Computed values

[r2SCAN, quasi-harmonic to first order] Na4Si23 (space group Pm-3n): mean linear thermal expansion at 300 K by r2SCAN = 8.64 10⁻⁶/K, mean linear thermal expansion from 300 to 1000 K by r2SCAN = 9.9 10⁻⁶/K, mean Grüneisen parameter at 300 K by r2SCAN = 1.17, thermal pressure coefficient at 300 K by r2SCAN = 2.11 MPa/K [expt.: linear thermal expansion coefficient = 20 10⁻⁶/K (type I clathrate, 298 K), Grüneisen parameter = 2.68 (type I clathrate, 298 K)]
[r2SCAN, quasi-harmonic to first order] chalcopyrite CuGaTe2 (space group I-42d): mean linear thermal expansion at 300 K by r2SCAN = 10.3 10⁻⁶/K, mean linear thermal expansion from 300 to 1000 K by r2SCAN = 10.7 10⁻⁶/K, mean Grüneisen parameter at 300 K by r2SCAN = 1.15, thermal pressure coefficient at 300 K by r2SCAN = 1.67 MPa/K [expt.: linear thermal expansion coefficient = 6.9 10⁻⁶/K]
[r2SCAN, quasi-harmonic to first order] Ag2GeS3 (space group P21/c): mean linear thermal expansion at 300 K by r2SCAN = 21.1 10⁻⁶/K, mean Grüneisen parameter at 300 K by r2SCAN = 1.39, thermal pressure coefficient at 300 K by r2SCAN = 2.37 MPa/K, thermal expansion along a at 300 K by r2SCAN = 42.5 10⁻⁶/K, thermal expansion along b at 300 K by r2SCAN = 15.0 10⁻⁶/K, thermal expansion along c at 300 K by r2SCAN = 21.7 10⁻⁶/K
[r2SCAN, quasi-harmonic to first order] CaCu2O4 (space group I41/a): mean linear thermal expansion at 300 K by r2SCAN = 8.8 10⁻⁶/K, mean linear thermal expansion from 300 to 1000 K by r2SCAN = 10.5 10⁻⁶/K, mean Grüneisen parameter at 300 K by r2SCAN = 1.13, thermal pressure coefficient at 300 K by r2SCAN = 3.21 MPa/K, thermal expansion along a at 300 K by r2SCAN = 11.4 10⁻⁶/K, thermal expansion along b at 300 K by r2SCAN = 11.4 10⁻⁶/K
[r2SCAN, quasi-harmonic to first order] ZrTiN (space group Pmmn): mean linear thermal expansion at 300 K by r2SCAN = 6.4 10⁻⁶/K, mean linear thermal expansion from 300 to 1000 K by r2SCAN = 7.38 10⁻⁶/K, mean Grüneisen parameter at 300 K by r2SCAN = 1.22, thermal pressure coefficient at 300 K by r2SCAN = 2.89 MPa/K
[r2SCAN, quasi-harmonic to first order] Mn3Co20B6 (space group Fm-3m): mean linear thermal expansion at 300 K by r2SCAN = 12.84 10⁻⁶/K, mean linear thermal expansion from 300 to 1000 K by r2SCAN = 14.4 10⁻⁶/K, mean Grüneisen parameter at 300 K by r2SCAN = 2.09, thermal pressure coefficient at 300 K by r2SCAN = 7.70 MPa/K
[r2SCAN, quasi-harmonic to first order] Ca2Ge3O8 (space group C2/m): mean linear thermal expansion at 300 K by r2SCAN = 7.94 10⁻⁶/K, mean linear thermal expansion from 300 to 1000 K by r2SCAN = 9.5 10⁻⁶/K, mean Grüneisen parameter at 300 K by r2SCAN = 1.31, thermal pressure coefficient at 300 K by r2SCAN = 3.39 MPa/K
[r2SCAN, quasi-harmonic to first order] MnNi4 (space group Cmmm): mean linear thermal expansion at 300 K by r2SCAN = 11.33 10⁻⁶/K, mean linear thermal expansion from 300 to 1000 K by r2SCAN = 12.3 10⁻⁶/K, mean Grüneisen parameter at 300 K by r2SCAN = 1.84, thermal pressure coefficient at 300 K by r2SCAN = 6.42 MPa/K